{"compound": "LaY7O12", "space_group": "C2/c", "method": "r2SCAN", "shear elastic modulus [GPa]": 62.2, "tensile modulus [GPa]": 163, "Poisson ratio": 0.31, "D_calc [g/cm^3]": 5.16, "incompressibility K [GPa]": 145, "Ranganathan–Ostoja-Starzewski anisotropy index": 0.14}
{"compound": "W3Al2Si4", "space_group": "C2", "method": "r2SCAN", "shear elastic modulus [GPa]": 155, "tensile modulus [GPa]": 376, "Poisson ratio": 0.21, "D_calc [g/cm^3]": 9.54, "incompressibility K [GPa]": 214, "Ranganathan–Ostoja-Starzewski anisotropy index": 0.07}
{"compound": "Er3Cu4Si4", "space_group": "Immm", "method": "r2SCAN", "shear elastic modulus [GPa]": 87.0, "tensile modulus [GPa]": 210, "Poisson ratio": 0.21, "D_calc [g/cm^3]": 8.06, "incompressibility K [GPa]": 119, "Ranganathan–Ostoja-Starzewski anisotropy index": 0.07}
{"compound": "Zr4NbNi4P4", "space_group": "I4/m", "method": "r2SCAN", "shear elastic modulus [GPa]": 101, "tensile modulus [GPa]": 258, "Poisson ratio": 0.27, "D_calc [g/cm^3]": 7.20, "incompressibility K [GPa]": 187, "Ranganathan–Ostoja-Starzewski anisotropy index": 0.11}